First-principles data

| Formula | System | Functional | Remark | Result |
|---|---|---|---|---|
| O-doped Σ9 (221)[1-10] symmetric tilt grain boundary of fcc Ir | solute coverage of one atom per 0.89 nm² | r²SCAN | this method missed its lab check | solute segregation energy to the lowest-energy site from a substitutional site in bulk Ir (negative if bound) -0.85 eV |
| Cl segregated to the coincidence interface between Ir(111) and TiN(001) | 1 solute per 1.02 nm², 16:11 surface unit cell match, twist angle 4.3°, TiN strain 3.6% and 0.3% | r²SCAN | not checked against measurements; an idealized interface, with no sites tried inside the TiN | solute segregation energy to the lowest-energy site from a substitutional site in bulk Ir (negative if bound) -2.36 eV |
| O at the coincidence-site-lattice interface Ir(111)/bcc Ta(110) | 1 solute per 0.77 nm², 6:5 surface unit cell match, twist angle 19.5°, Ta strain 0.8% and -1.3% | RPBE | not checked against measurements; an idealized interface, with no sites tried inside the Ta | solute segregation energy to the lowest-energy site from a substitutional site in bulk Ir (negative if bound) -5.08 eV |
| Co at the Ir(111)/3C-SiC(111) coincidence interface with Si-terminated SiC | 1 solute per 0.77 nm², 4:3 surface unit cell match, twist angle 30°, SiC strain 1.9% and 1.9% | RPBE | not checked against measurements; an idealized interface, with no sites tried inside the SiC | solute segregation energy to the lowest-energy site from a substitutional site in bulk Ir (negative if bound) -0.17 eV |
| O at the Ir/α-Al2O3 coincidence phase boundary, (111) plane of Ir against the Al-terminated (0001) plane of α-Al2O3 | 1 solute per 0.77 nm², 3:1 surface unit cell match, twist angle 30°, Al2O3 strain -1.1% and -1.1% | RPBE | not checked against measurements; an idealized interface, with no sites tried inside the Al2O3; the cell's two interfaces act on each other across the thin layer | solute segregation energy to the lowest-energy site from a substitutional site in bulk Ir (negative if bound) -1.69 eV |
| Mn at the Ir(111)/β-Si3N4(0001) coincidence interface | solute on the most open Ir site, one per 1.60 nm², 25:3 cell match, 30° rotation, Si3N4 strain 3.2% and 3.2% | r²SCAN | not checked against measurements; an idealized interface, with no sites tried inside the Si3N4 | solute binding energy relative to a substitutional site in bulk Ir, negative if bound -0.48 eV |
| interfacial Cl in the Ir(111)/two-layer graphene coincidence supercell | 1 solute atom/0.83 nm², supercell matching 13:16 surface cells, rotation θ = 13.9°, ε(graphene) = -0.5%, -0.5% | RPBE+D4 | not checked against measurements; an idealized interface, with no sites tried inside the graphene | solute segregation energy to the lowest-energy site from a substitutional site in bulk Ir (negative if bound) -4.47 eV |
| S at the coincidence interface of Ir(111) with Ta-terminated WC-type TaN(0001) | most stable interstitial site, one solute atom per 1.02 nm², matched at 16:13 surface cells, rotated by 13.9°, TaN strained by 2.7% and 2.7% | r²SCAN | not checked against measurements; an idealized interface, with no sites tried inside the TaN | solute binding energy relative to a substitutional site in bulk Ir, negative if bound -0.84 eV |